First-principles data

| formula | symmetry | case | theory | Fermi-surface average of vF [10⁵ m/s] |
|---|---|---|---|---|
| TiPtNiZn | I-4m2 | uniaxially strained by -2.25% along [100], zero transverse strain | LAK | 2.011 |